Computed values

hybrid DFT (HSE06) run on Hg2SnSiP4 [I-4, No. 82] finished: energy of formation = -0.08 eV per atom
r²SCAN+rVV10 run on ZnAl2S4 (zinc aluminum sulfide) [Fd-3m, No. 227] finished: energy of formation = -1.22 eV per atom
r²SCAN+rVV10 run on Ga2Se5 [I4/m] finished: energy of formation = -0.46 eV per atom
r²SCANh run on Ba4Nb2WO12 [R3m, No. 160] finished: energy of formation = -3.11 eV per atom
hybrid DFT (HSE06) run on Sr5Mo2N7 [P-1] finished: energy of formation = -0.92 eV per atom
hybrid DFT (HSE06) run on InCrF6 [R-3, No. 148] finished: energy of formation = -2.86 eV per atom
DFT (r2SCAN) run on Pd3Bi2 [Cmcm, No. 63] finished: energy of formation = -0.25 eV per atom
DFT (r2SCAN) run on ScAsS [Pnma, No. 62] finished: energy of formation = -1.52 eV per atom
hybrid DFT (HSE06) run on CNAS (Ca3Al3NbSi2O14) finished: energy of formation = -3.12 eV per atom
DFT (r2SCAN) run on Sr4GaSn3 [Amm2, No. 38] finished: energy of formation = -0.75 eV per atom
r²SCANh run on ZrSn(BO3)2 [R-3, No. 148] finished: energy of formation = -2.63 eV per atom
HSE06+D3 run on α-BeCl2 [Ibam] finished: energy of formation = -1.59 eV per atom [experiment: formation enthalpy = -494 kJ/mol, or -1.71 eV/atom (SiS2 type)]
DFT (r2SCAN) run on Sc2NiPt [Fm-3m, No. 225] finished: energy of formation = -0.91 eV per atom
DFT (r2SCAN) run on CaLaGe3 [Cmcm, No. 63] finished: energy of formation = -0.72 eV per atom
r²SCAN+rVV10 run on As2Te3 (diarsenic tritelluride) [P2_1/c, No. 14] finished: energy of formation = 0.02 eV per atom [experiment: As2Te3 (monoclinic, C2/m): formation enthalpy = -37.7 kJ/mol (298.15 K)]
r²SCAN+rVV10 run on BiSc4Te3 [Cmmm, No. 65] finished: energy of formation = -1.19 eV per atom